First-principles data

Calculations on Sn substituting for Si in Mg2Si (Pnma) (1 in 16) with hybrid DFT (HSE06) yield a substitution energy E$_{sub}$ of -0.05 eV.

Calculations on As substituting for P (site 1 of 2) in La4SbP2Se (P2/m) (1 in 8) with MS-PBEl (remark: doubtful: it includes the strain energy of another functional's geometry) yield a substitution energy E$_{sub}$ of 0.04 eV.